Crystal & Space group & Case & Method & Remark & Result & measured \\
\hline
CaCd2P2 & P-3m1 & +0.8% uniaxial strain along [11-20] & DFT (PBEsol) & doubtful & average electronic part of the relative permittivity 12.22; long-wavelength index of refraction (isotropic average) 3.496 & - \\
HfTiO4 & I-4m2 & - & DFT (PBE) & - & average electronic part of the relative permittivity 5.386; long-wavelength index of refraction (isotropic average) 2.321; optical birefringence (extraordinary minus ordinary) -0.146 & HfTiO4 (orthorhombic, Pbcn): refractive index = 2.2 (film, at 550 nm, annealed, XPS Hf:Ti 0.38:0.62) \\
ordered Sn$_{0.2}$Si$_{0.8}$C & #119 & at 15 GPa & DFT (PBEsol) & doubtful & average electronic part of the relative permittivity 7.394 & - \\
ordered AlP$_{0.25}$As$_{0.75}$ & #38 & - & DFT (PBEsol) & doubtful & average electronic part of the relative permittivity 9.188; long-wavelength index of refraction (isotropic average) 3.031 & - \\
Se$_5$Te & #1 & -2% uniaxial strain along [001] & DFT (PBEsol) & doubtful & average electronic part of the relative permittivity 30.55; long-wavelength index of refraction (isotropic average) 5.527 & - \\
O$_2$Zr & #137 & - & DFT (PBE) & - & average electronic part of the relative permittivity 5.516; long-wavelength index of refraction (isotropic average) 2.349; optical birefringence (extraordinary minus ordinary) -0.127; lowest ω$_{opt}$(Γ) (< 0 if imaginary) 73.49 1/cm & electronic permittivity = 4.9 (tetragonal, average over directions); O2Zr (phase not stated): size of the birefringence = 0.07; O2Zr (tetragonal, P42/nmc): refractive index = 2.05 (film, visible region, approximate) \\
La2O3 & P6/mmm & -1% biaxial strain in the (0001) plane & DFT-LDA & - & average electronic part of the relative permittivity 3.736; long-wavelength index of refraction (isotropic average) 1.933 & unstrained La2O3 (P-3m1): electronic permittivity = 4 (refractive index squared), refractive index = 2.03 (at 589 nm) \\
B2 ClRb & - & - & DFT (PBEsol) & - & average electronic part of the relative permittivity 2.752; long-wavelength index of refraction (isotropic average) 1.659; optical birefringence (extraordinary minus ordinary) 0.000 & ClRb (Fm-3m): refractive index = 1.494 (at 589 nm); ClRb (phase not stated): electronic permittivity = 2.19 (4 K) \\